First-principles data

compound & space group & case & theory & remark & WF [eV] & experimental value \\
\hline
(001)-oriented Hf2NbC3 surface & I4/mmm & thickness t = 6.8 Å & HSE06 hybrid DFT & doubtful & 3.46 & - \\
(100)-oriented Ta3Al2 surface & P4/mbm & thickness t = 17.3 Å & DFT (PBEsol) & - & 4.39 & - \\
(110)-oriented MgHf2In3 surface & P4/mmm & thickness t = 8.8 Å & DFT-LDA & - & 4.14 & - \\
SmTiGe & I4/mmm & (100) surface, 4.0 Å film & r2SCAN meta-GGA & doubtful: the cell isn't fully relaxed & 2.99 & - \\
(311)-oriented fcc Ir surface & - & thickness t = 3.5 Å & v2-sregTM & - & 5.21 & Ir (fcc, Fm-3m): work function 5.27 eV \\
(10-10)-oriented HfZr2C3 surface & P-3m1 & thickness t = 14.2 Å & DFT (PBEsol) & - & 3.62 & - \\
(110)-oriented V4Cr5 surface & I4/mmm & thickness t = 18.3 Å & DFT (PBEsol) & - & 4.88 & - \\
(110)-oriented TaPt surface & P4/mmm & thickness t = 13.8 Å & r²SCAN+SOC & - & 4.52 & - \\
Y2CuTe & Cmcm & (100) surface, 8.1 Å film & HSE06 hybrid DFT & - & 3.30 & - \\
(11-20)-oriented ScHf3C2S2 surface & P3m1 & thickness t = 5.0 Å & r2SCAN meta-GGA & - & 3.32 & - \\
(100)-oriented WCo2Ni surface & I-4m2 & thickness t = 3.5 Å & PBEsol+SOC & doubtful & 4.80 & - \\
(110)-oriented Hf3Cu surface & P4/mmm & thickness t = 8.8 Å & r²SCAN+rVV10 & - & 4.13 & - \\
(010)-oriented Cr2Pd6Ni surface & Fmmm & thickness t = 11.1 Å & HSE06 hybrid DFT & not the ground state; doubtful & 4.68 & - \\
ReFeP & Pnma & (010) surface, 3.7 Å film & DFT (PBEsol) & - & 3.91 & - \\
(11-20)-oriented LaRuCo2 surface & R3m & thickness t = 8.3 Å & AM05 & - & 3.00 & - \\
(110)-oriented Ir2CoPt surface & P4mm & thickness t = 5.7 Å & DFT (PBEsol) & - & 5.43 & - \\